First-principles data

According to DFT (r2SCAN), Ag1 Bi1 O8 S2 (#148) has a nearest neighbours (S–O) of 1.44 Å, a nearest neighbours (Bi–O) of 2.38 Å and a nearest neighbours (Ag–O) of 2.78 Å.
According to r²SCAN+U, Mo1 Na1 O8 P2 (#19) has a nearest neighbours (P–O) of 1.48 Å, a nearest neighbours (Mo–O) of 1.67 Å and a nearest neighbours (Na–O) of 2.26 Å.